Q: What does LAK on r2SCAN geometries give for an O atom (bonded to 3 Ga; 2.83 Å from the defect) at an O vacancy holding one H (charge -1; as H on metal; the missing O was bonded to 3 Ga; nearest metals Ga at 1.4 Å, Ga at 1.7 Å, Ga at 2.1 Å, Ga at 3.1 Å and Ga at 3.5 Å) in amorphous Ga2O3 (remark: such values missed their lab check; a learned potential made the glass; metals trap two of the electrons)?
A: The NQCC C_Q for ¹⁷O is 4.77 MHz.

Q: What does r2SCAN+rVV10 give for wurtzite AlN with 8.33% Zn and 8.33% Ti on the cation sublattice ((0001) film at 0% biaxial strain, one quasi-random Al40Zn4Ti4N48 cell, uniform polarization reversal through the layered hexagonal structure) (remark: not checked against measurements)?
A: The energy barrier to polarisation reversal, ΔEb is 355.5 meV per formula unit, the energy of the polarization-reversed state with respect to the starting state, for a fixed dopant arrangement is 3.8 meV per formula unit and the spontaneous polarisation along c, taken as half the switched charge is 130.6 μC/cm².

Task: estimate the PBE0-D3(BJ)//ωB97X-D3(BJ) result for the gas-phase ion-pair formation e⁻ + Hf(NHtBu)(OMe)3 → Hf(NHtBu)(OMe)2⁺ (rearranged) + OCH3⁻ + e⁻ (remark: not checked against measurements).
Answer: thermodynamic energy threshold E_thr at 0 K 9.05 eV

Q: What does r2SCAN+rVV10 + harmonic transition-state theory on rescaled r2SCAN geometries and vibrations give for B hopping between interstitial positions in ZrN (zirconium nitride) (space group Fm3̄m) (at rest B takes a site of N and pushes that atom out) (remark: not checked against measurements; most of the impurity would be trapped at vacancies, so a measured diffusivity would be lower)?
A: The log10 diffusivity (m²/s, T = 100 °C) is -42.6, the log10 diffusivity (m²/s, T = 400 °C) is -26.6, the log10 diffusivity (m²/s, T = 800 °C) is -19.1, the apparent activation energy of the diffusion coefficient at 400 °C is 2.66 eV and the common logarithm of the diffusion frequency factor D₀ in m²/s at 400 °C is -6.6.

Task: estimate the DD-r2SCAN + one-dimensional multiphonon theory with HSE06 coupling result for a substitutional Mo impurity at the Cd site (Mo_{Cd}) in CdTe (cadmium telluride) (net spin 3 μB at charge +1 and 4 μB at charge 0) (remark: from an extrapolated curve; other routes probably dominate; such values missed their lab check badly, and real capture can be far faster).
Answer: direct multiphonon-emission cross section for conduction-band electron capture at 300 K, q = +1 2.1e-22 cm²

Q: What does r2SCAN ΔSCF on r2SCAN+rVV10 geometries give for an N atom (in C7H13N2Ti; bonded to 2 C and Ti; accepting an H bond from N) of the adsorbed product of the step N-Ti(C5H5)(NMe2)2* + NH3 → N-Ti(C5H5)(NH2)(NMe2)* + HNMe2 (earlier: TiCp(NMe2)3 binds at N-H and loses NMe2 as HNMe2) on (111) face of TiN with NH filling all positions of the missing next nitrogen layer (coverage 1.08 per nm²) (remark: its lab check passed, but had no case like this; an idealized termination; the product may have lower forms; the hole is probably overscreened in this small cell)?
A: The N 1s core-level binding energy relative to EF (calibrated against one experimental peak) is 398.45 eV, the ΔBE(N 1s) vs. the substrate peak is 1.23 eV and the N 1s final-state shift vs. the substrate line is 1.22 eV.

Task: estimate the LDA result for w-Al₀.₇₅Sc₀.₂₅N with 6.25% Zr and 2.08% compensating vacancies on the cation sublattice ((0001) film at -3% biaxial strain, one quasi-random Al32Sc12Zr3N48 cell, uniform polarization reversal through the layered hexagonal structure) (remark: not checked against measurements).
Answer: energy barrier to polarisation reversal, ΔEb 347.6 meV per formula unit, energy of the polarization-reversed state with respect to the starting state, for a fixed dopant arrangement 9.0 meV per formula unit and spontaneous polarisation along c, taken as half the switched charge 121.2 μC/cm²

Task: estimate the DD-PBE0 result for a-In-Ga-Zn-O (In:Ga:Zn = 2:2:1) containing an F_i defect (at a site where it rests at charge -1 as a fluoride ion, with F bonded to In at 2.18 Å, In at 2.32 Å, Fermi level at the conduction band minimum, against ½F2) (remark: a learned potential made the glass; not checked against measurements; one site in one model).
Answer: energy required to form the defect in charge state -1 -3.75 eV

Q: What does PBEsol give for the band of the symmetric C-H stretch of CH3 bonded to Ga (2 modes per cell) at the reacting site after the step Hf-O-H* + GaMe3 → Hf-O-GaMe2* + CH4 (earlier: HfCl4 binds at O-H and loses Cl as HCl, then H2O replaces the grafted group's Cl with OH, releasing HCl (three times)) on α-cristobalite SiO₂(101) with a single-silanol density of 4.9 nm⁻² (1.6 nm² cell) (remark: not checked against measurements; the product may have lower forms; rough, from few k-points)?
A: The per-cell infrared absorption intensity summed over x and y in the surface plane is 8.9 km/mol.

Q: What does HSE06 on r2SCAN geometries give for the O atom (of those within 4 Å) whose 1s level changes most at an O vacancy holding one H (charge +1) in amorphous indium gallium oxide with an atomic In:Ga ratio of 1:2 (remark: such values missed their lab check; a learned potential made the glass; some sites aren't minima in HSE06; some sites include a lasting rearrangement of the glass)?
A: The mean abs(C_Q) of ¹⁷O over 24 sites is 5.02 MHz, the smallest absolute ¹⁷O quadrupole coupling constant C_Q among 24 sites is 2.27 MHz, the highest absolute value of C_Q(¹⁷O) across 24 sites is 6.92 MHz, the site-to-site variation in the absolute ¹⁷O quadrupole coupling constant C_Q (1σ, 24 sites) is 1.34 MHz, the ⟨abs(C_Q)⟩ of ¹⁷O over 6 sites bonded to 3 Ga is 5.66 MHz and the site-averaged magnitude of C_Q for ¹⁷O coordinated to 2 In and 1 Ga (3 sites) is 5.78 MHz.

Q: What does HSE06 on r2SCAN geometries give for an O atom (bonded to 4 In at 2.12 to 2.50 Å) in non-crystalline In–Ga–Zn oxide with [In]:[Ga]:[Zn] = 3:2:1 (defect-free, quenched sample 6) (remark: such values missed their lab check; a learned potential made the glass)?
A: The NQCC C_Q for ¹⁷O is 4.10 MHz.

Task: estimate the r2SCAN with HSE06 band edges result for a substitutional Pd impurity at the Zn site (Pd_{Zn}) in ordered ZnSe₀.₂₅S₀.₇₅ (space group P4̄3m) (an ordered alloy) (remark: such peaks were too low in GaN).
Answer: PL band maximum ħω_max for radiative capture of a VBM hole in charge state -1 1.32 eV

Task: estimate the r2SCAN-D4//ωB97X-D3(BJ) result for the reactant complex of the gas-phase oxidative addition Rh(EtCp)(CO) + H2O → RhH(EtCp)(OH)(CO) (singlet) (remark: not checked against measurements).
Answer: H(298 K) − ΣH(free reactants, 298 K) -76.2 kJ mol⁻¹

Task: estimate the harmonic transition-state theory on rev-vdW-DF2 result for H loss from adsorbed Si₃H₈ to give SiH₃SiHSiH₃* and H* on the Co/Si termination of CoSi(100) after preadsorption of 4.3 PF₃/nm² (1.17 nm² cell) (remark: this method missed its lab check on clean surfaces' barriers; an adsorbate has partly split; further bonds break past the saddle).
Answer: lg(k_rev/s⁻¹) at 300 °C, site-normalised, unit coverages 4.1

Q: What does HSE06 on r2SCAN geometries give for an O atom (bonded to 3 In and 1 Zn; 3.61 Å from the defect) at an O vacancy with one H 2.5 Å away (charge -1; as H on metal; the missing O was bonded to 4 In; the metals nearest to the vacant site are In at 1.6 Å, In at 1.9 Å, In at 2.4 Å, In at 2.6 Å and Zn at 3.6 Å) in amorphous indium zinc oxide with an atomic In:Zn ratio of 2:1 (remark: such values missed their lab check; a learned potential made the glass; it may ionize in a larger cell; metals trap two of the electrons, and in HSE06 such forms are almost never as stable as charge +1)?
A: The NQCC C_Q for ¹⁷O is -2.92 MHz.

Task: estimate the HSE06 result for a defect pair of a substitutional Si impurity at the Ga site and a Ga vacancy (Si_{Ga}–V_{Ga}) in GaN (gallium nitride) (net spin 1 μB at charge -1 and 0 μB at charge -2) (remark: such values missed their lab check).
Answer: reorganisation energy λ for q = -1, starting at the q = -2 equilibrium geometry 0.56 eV, dimensionless Huang–Rhys coupling constant S for the defect relaxing in charge state -1 from its charge -2 geometry 13, effective phonon energy ħΩ in charge state -1, along the -1/-2 configuration coordinate 37 meV, reorganisation energy λ for q = -2, starting at the q = -1 equilibrium geometry 0.66 eV, dimensionless Huang–Rhys coupling constant S for the defect relaxing in charge state -2 from its charge -1 geometry 14 and effective phonon energy ħΩ in charge state -2, along the -1/-2 configuration coordinate 40 meV

Task: estimate the r²SCAN result for a substitutional S impurity at the C site (S_{C}) in 4H-silicon carbide (4H polytype, charge 0, Cs symmetry, atom: the defect's S, with 4 Si as neighbours).
Answer: largest eigenvalue of the on-site force-constant matrix (all other atoms held fixed) 20.3 eV/Å², second-largest eigenvalue of the single-atom Hessian (all other atoms frozen) 20.0 eV/Å² and minimum principal value of the onsite force-constant tensor Φii (all other atoms clamped) 13.1 eV/Å²

Q: What does HSE06 give for Co on Hf's site in HfZrO4 (space group Pc) (polar orthorhombic phase, Hf and Zr in alternate (001) planes, charge -2, spin 3/2, about C1 symmetry, nucleus: O with 2 Zr at 1.98 to 2.08 Å and 1 Co at 2.13 Å, 2.13 Å from the atom with the most spin, mean of 2 alike)?
A: The smallest-magnitude principal value of the ¹⁷O hyperfine tensor is -8.04 MHz, the intermediate-magnitude principal value of the ¹⁷O hyperfine tensor is -8.60 MHz, the largest-magnitude principal value of the ¹⁷O hyperfine tensor is -15.1 MHz and the core correction A1c to the ¹⁷O Fermi-contact hyperfine coupling is 1.26 MHz.

Task: estimate the LC-ωPBE-D3(BJ)/SMD//B3LYP-D4 result for the aqueous cleavage of the Si-N bond of SiF3-NHSiH3 (a cluster model of silicon nitride) by HF (no further explicit waters, etchant at 1 mol/L, associative path) (remark: this method missed its lab check; ωB97M-V's Si-N barriers are far below those from measured etch rates).
Answer: ΔG‡ at 25 °C (maximum rise in G from the reactants or any prior minimum) 80.5 kJ mol⁻¹ and log10 k (Eyring, per bond, k in s⁻¹, 25 °C, 1 M etchant) -1.3

Task: estimate the binary-encounter-Bethe (BEB) theory on Hartree-Fock orbitals with an ωB97M-V threshold result for gaseous As(O)H (name: hydridooxoarsenic) (remark: this method missed its lab check).
Answer: peak electron-impact TICS 5.34 Å²

Task: estimate the RPBE on r2SCAN geometries result for Nb migration by the vacancy mechanism in Mo3Al (space group Pm-3n) (on Mo's site, paired with a vacancy of Mo, rich limits set by the pure elements or spontaneous vacancies, ignoring other compounds) (remark: the same calculation in r2SCAN missed its lab check; an upper bound; diffusion in real samples may be far faster).
Answer: activation energy for diffusion including vacancy formation in the molybdenum-rich limit 6.26 eV and activation energy for diffusion including vacancy formation in the aluminum-rich limit 5.96 eV

Q: What does r2SCAN+rVV10 give for interstitial N in Al4Sb3As (space group P-43m) (an ordered alloy) (remark: the spin is unsure; a lower state may be missing)?
A: The number of unpaired electrons in the +1 charge state is 0.0, the number of unpaired electrons in the 0 charge state is 1, the number of unpaired electrons in the -1 charge state is 0.0, the number of unpaired electrons in the -3 charge state is 0.0 and the local magnetic moment on the N atom in charge state 0, within its PAW sphere is 0.04 Bohr magnetons.

Q: What does ωB97M-V with measured sublimation enthalpies give for MoO₂F₂(g) + 3 CH₃OH(g) → Mo(s) + 3 HCHO(g) + 2 H₂O(g) + 2 HF(g) (remark: this method missed its lab check)?
A: The reaction enthalpy at 298 K is 1.84 eV.

Q: What does PBEsol give for an ordered alloy formed by replacing 1 out of every 16 Ru atoms with In in Ru (ruthenium) (space group P6₃/mmc) (neutral Ru15In cell of symmetry P-6m2)?
A: The mean lattice parameter ⟨a⟩ (host-cell basis) is 2.712 Å and the mean cell parameter c, normalised to the host cell is 4.299 Å.